Simulation summary

Crystal & Symmetry & Case & Method & Remark & Result \\
\hline
cubic HfFe4Al & F-43m & spin-parallel state & LDA & - & calculated Eg 0.0 eV \\
RuNi5 & Amm2 & +3.6% biaxial strain in the (010) plane, other dimensions held & HSE06 & - & calculated Eg 0.0 eV \\
SrSnS3 & Cmcm & - & r2SCAN+SOC & - & electron band mass 0.18 m_e \\
rhombohedral Lu6UO12 & - & - & HISS & doubtful & electron band mass 8.94 m_e \\
tetragonal La8AsP3Sb4 & I4/mmm & - & HSE06 & - & incompressibility 64 GPa \\
IrNiCu3Al5 & Cm & - & PET-OMat-S (machine-learned potential) & - & volume 14 Å³/atom \\
trigonal CrTiNbN3 & P3m1 & biaxial ε∥ = +2.25%, (10-10) plane & PBEsol & - & N(E) within ~0.2 eV of EF 0.414 states/eV per atom; spin polarisation of the electronic states near the Fermi level -5.54 %; maximum spin magnetic moment on a single atom 2.035 μ_B; total energy per atom referenced to zero strain 14.93 meV atom⁻¹; average in-plane stress (tensile positive) 11.21 GPa \\
tetragonal YAgSe2 & P-421m & - & HSEsol & - & calculated minimum direct band gap 1.794 eV \\